cubic YCu [Pm-3m] by MACE-MPA-0 (machine-learned potential) -> atomic volume 21.3 Å³/atom